{"compound": "TaNbCo4", "space_group": "F-43m", "system": "+2% uniaxial strain along [001]", "method": "DFT (PBEsol)", "volume [Å^3/atom]": 12.4}
{"compound": "WTiO4", "space_group": "P-6m2", "method": "PBE+D3(BJ)", "remark": "doubtful", "density of states within about 0.2 eV of the Fermi energy [states/eV per atom]": 0.154}
{"compound": "CdSiP2 (cadmium silicon diphosphide)", "space_group": "P3m1", "method": "DFT (r2SCAN)", "density of states within about 0.2 eV of the Fermi energy [states/eV per atom]": 0.303, "Fermi-surface average of vF [10⁵ m/s]": 3.676}
{"compound": "cubic perovskite lead metastannate", "system": "under 9 GPa pressure", "method": "SevenNet-l3i5 (machine-learned potential)", "remark": "without LO-TO splitting", "highest optical phonon frequency at Γ [cm-1]": 710}
{"compound": "α-quartz silicon(IV) oxide", "space_group": "P3_221", "method": "BKS (force field)", "wavenumber of the lowest-lying optical phonon at the Brillouin zone centre (negative if imaginary) [cm-1]": 169.7}
{"compound": "YSe (yttrium monoselenide)", "space_group": "Fm-3m", "system": "at the lattice parameters of YS", "method": "DFT (LDA)", "C44 [GPa]": 17.33, "Poisson's ratio νH in the Hill approximation": 0.343}
{"compound": "MnFe3Ni4", "space_group": "P2/m", "system": "(001) plane strained biaxially by +1.5%", "method": "DFT (PBEsol)", "computed band gap [eV]": 0.00}
{"compound": "ordered Mg0.5Zn0.5O", "space_group": "P3m1", "system": "P3m1-ordered, unlike-pair fraction 33%", "method": "MACE-MPA-0 (machine-learned potential)", "relative energy taking the P3m1 atomic ordering with 17% unlike-species pairs as zero [meV/atom]": -3.863}